Computed values

diamond cubic Si [Fd-3m], Bi on Si's site next to Sb on Si's site, net spin 1 μB at charge +1 and 0 μB at charge 0 by HSE06 (remark: it has rearranged away from the named sites; the pair isn't bound at some charges) -> ε(+/0) − E_v 0.86 eV, E_c − ε(+/0) 0.28 eV
SiH adlayer on the Rh(100) surface, surface cell area 1.16 nm² by rev-vdW-DF2 (remark: a forced packing, past saturation) -> Φ at 14.6 adsorbates per nm² 4.18 eV